DFT results

According to mBEEF, TaIr2Cu (I4/mmm) (remark: doubtful: it includes the strain energy of another functional's geometry) has a heat of formation of -0.43 eV/atom.